RPBE//rev-vdW-DF2 run on reaction AlH(iPr-amd)* → Al(iPr-amd)* + H* on Al/Ni-terminated NiAl(110), iPr-amd: N,N'-diisopropylacetamidinate finished: Ea from the adsorbed reactant = 0.11 eV
rev-vdW-DF2 run on splitting of chemisorbed SiF2 into adsorbed SiF and a fluorine adatom on Si-terminated NiSi2(111) (remark: this method missed its lab check) finished: Ea from the adsorbed reactant = 0.62 eV, ETS − E(gas-phase reactant) = -0.82 eV
optB88-vdW//rev-vdW-DF2 run on dissociation of adsorbed O2 into 2 adsorbed O atoms on Rh(211) (remark: the same calculation in rev-vdW-DF2 missed its lab check; it probably has a faster way to split) finished: Ea from the adsorbed reactant = 0.20 eV, ETS − E(gas-phase reactant) = -2.04 eV
rev-vdW-DF2 run on COOH* → CO* + OH* on the Ni/Si-terminated NiSi(010) surface (b < a < c) (remark: this method missed its lab check; the saddle is mainly another motion than the bond's breaking) finished: Ea from the adsorbed reactant = 0.63 eV
RPBE//rev-vdW-DF2 run on the reaction MoCl5* → MoCl4* + Cl* on Mo(110) precovered with 3.6 CH3 per nm², 1.12 nm² cell (remark: a bond is so stretched that an adsorbate may be little more than its pieces; an adsorbed state may be short-lived; it may split as it lands; the saddle has no imaginary mode on a rigid slab; the layer rearranges into a higher form than its reference, and a lower one may exist) finished: Ea from the adsorbed reactant = 0.32 eV
optB88-vdW//rev-vdW-DF2 run on elementary step CH3C(CH)(O)O* + * → CH3C(O)O* + CH* on Ru(10-11) (remark: the same calculation in rev-vdW-DF2 missed its lab check) finished: Ea from the adsorbed reactant = 0.26 eV
RPBE//rev-vdW-DF2 run on reaction Al(hfac)I2* → Al(hfac)I* + I* on Al-terminated θ-CuAl2(001), hfac: hexafluoroacetylacetonate (remark: an adsorbate has partly split; an earlier saddle may be higher; the top lies below the separated reactants or products) finished: Ea from the adsorbed reactant = -0.10 eV
RPBE//rev-vdW-DF2 run on elementary step CH2NC* + * → CHNC* + H* on Ni(111) finished: Ea from the adsorbed reactant = 1.15 eV
optB88-vdW//rev-vdW-DF2 run on reaction Ti(N(CH3)2)4* → Ti(N(CH3)2)3* + N(CH3)2* on Si-terminated C49-TiSi2(021) (axes a < c < b) (remark: the same calculation in rev-vdW-DF2 missed its lab check) finished: Ea from the adsorbed reactant = 0.35 eV, ETS − E(gas-phase reactant) = -1.46 eV
rev-vdW-DF2 run on HfHN* → HfN* + H* on the Hf/N-terminated HfN(100) surface (remark: this method missed its lab check; the program warned about an electronic state) finished: Ea from the adsorbed reactant = 0.78 eV
rev-vdW-DF2 run on reaction Ru(Me-amd)(CO)* → Ru(CO)* + Me-amd* on Ru/Si-terminated CsCl-type RuSi(110), Me-amd: N,N'-dimethylacetamidinate (remark: this method missed its lab check) finished: Ea from the adsorbed reactant = 0.83 eV
r2SCAN+rVV10//rev-vdW-DF2 run on reaction CH2CH* → CH2* + CH* on Si-terminated IrSi(011) (axes b < a < c) (remark: the same calculation in rev-vdW-DF2 missed its lab check) finished: Ea from the adsorbed reactant = 1.60 eV
rev-vdW-DF2 run on decomposition of surface-bound Al(CH3)2Cl2 to surface-bound Al(CH3)Cl2 and CH3 on aluminum-terminated Al3Ti(110) (remark: this method missed its lab check) finished: Ea from the adsorbed reactant = 1.05 eV
optB88-vdW//rev-vdW-DF2 run on the reaction SiBr4* → SiBr3* + Br* on Si-terminated Mo3Si(110) (remark: the same calculation in rev-vdW-DF2 missed its lab check; DFT didn't follow the whole path) finished: Ea from the adsorbed reactant = 0.10 eV, ETS − E(gas-phase reactant) = -0.62 eV
r2SCAN+rVV10//rev-vdW-DF2 run on HBr* → Br* + H* on Al-terminated Al3Ta(110) (remark: the same calculation in rev-vdW-DF2 missed its lab check) finished: Ea from the adsorbed reactant = 0.09 eV, ETS − E(gas-phase reactant) = -0.21 eV
rev-vdW-DF2 run on splitting of chemisorbed HCO into adsorbed CH and an oxygen adatom on Si-terminated CoSi2(111) (remark: this method missed its lab check) finished: Ea from the adsorbed reactant = 1.02 eV
rev-vdW-DF2 run on reaction SiO* → O* + Si* on Si-terminated hexagonal MoSi2(10-11) (remark: this method missed its lab check) finished: Ea from the adsorbed reactant = 0.46 eV, ETS − E(gas-phase reactant) = -2.24 eV
optB88-vdW//rev-vdW-DF2 run on BN* dissociation to B* and N* on the Al/Sc-terminated Al3Sc(111) surface (remark: the same calculation in rev-vdW-DF2 missed its lab check; the surface itself rearranges) finished: Ea from the adsorbed reactant = 1.23 eV
r2SCAN+rVV10//rev-vdW-DF2 run on reaction Al(C2H5)(Cp)* → Al(C2H5)* + (Cp)* on Al-terminated RuAl(100) (remark: the same calculation in rev-vdW-DF2 missed its lab check; the barrier may be too low, as DFT didn't follow the whole path) finished: Ea from the adsorbed reactant = 1.42 eV
optB88-vdW//rev-vdW-DF2 run on reaction Rh(C2H4)(Cp)* → Rh(C2H4)* + (Cp)* on Al/Rh-terminated RhAl(110) (remark: the same calculation in rev-vdW-DF2 missed its lab check) finished: Ea from the adsorbed reactant = 0.30 eV
optB88-vdW//rev-vdW-DF2 run on elementary step CHNC(CH3)NC* + * → CNC(CH3)NC* + H* on Co(0001) (remark: the same calculation in rev-vdW-DF2 missed its lab check) finished: Ea from the adsorbed reactant = 0.27 eV
RPBE//rev-vdW-DF2 run on elementary step CF* -> C* + F* on the Ir(211) surface finished: Ea from the adsorbed reactant = 1.22 eV
RPBE//rev-vdW-DF2 run on the reaction CH3NCH2* → CH3NCH* + H* on Mo/N-terminated β-Mo2N(001) finished: Ea from the adsorbed reactant = 0.38 eV, ETS − E(gas-phase reactant) = -0.90 eV
RPBE//rev-vdW-DF2 run on elementary step CCCHO* + * → CCCO* + H* on Cu(111) finished: Ea from the adsorbed reactant = 1.02 eV
r2SCAN+rVV10//rev-vdW-DF2 run on COOH_ad → CO2_ad + H_ad on δ-Ni2Si (100) (Ni-terminated, axes b < a < c) (remark: the same calculation in rev-vdW-DF2 missed its lab check) finished: Ea from the adsorbed reactant = 1.23 eV
optB88-vdW//rev-vdW-DF2 run on reaction cyclo[CH(SiH2)CHCHCHCH]* → (Cp)* + SiH2* on Si-terminated ZrSi2(021) (axes c < a < b) (remark: the same calculation in rev-vdW-DF2 missed its lab check) finished: Ea from the adsorbed reactant = 0.75 eV
rev-vdW-DF2 run on reaction CHC* → CH* + C* on Si-terminated TiSi(210) (axes b < c < a) (remark: this method missed its lab check; the surface itself rearranges) finished: Ea from the adsorbed reactant = 1.08 eV
r2SCAN+rVV10//rev-vdW-DF2 run on the reaction SiBr* → Br* + Si* on Si-terminated TaSi2(10-12) (remark: the same calculation in rev-vdW-DF2 missed its lab check; the saddle has no imaginary mode on a rigid slab; an earlier saddle may be higher) finished: Ea from the adsorbed reactant = 0.74 eV
r2SCAN+rVV10//rev-vdW-DF2 run on elementary step CH3* + * → CH2* + H* on W(110) (remark: the same calculation in rev-vdW-DF2 missed its lab check) finished: Ea from the adsorbed reactant = 0.62 eV